Computed values

Compound & Space group & Theory & Net magnetic moment [μB/atom] \\
\hline
Na$_{2}$CuBe$_{2}$O$_{4}$ & C2/m, No. 12 & DFT-r2SCAN & 0.00 \\